Computed values

rev-vdW-DF2 predicts that the band of the bend of H bonded to two Si (one mode per cell) at the reacting site after the step SiH3* → SiH* + H2(g) (at two bonded surface atoms (Si-SiH3 and Si-H)) on H/Si(110) (H-capped everywhere but the reacting site) (1.3 nm² cell) (remark: the product may have lower forms) has a vibrational frequency in the harmonic approximation of 650 cm⁻¹.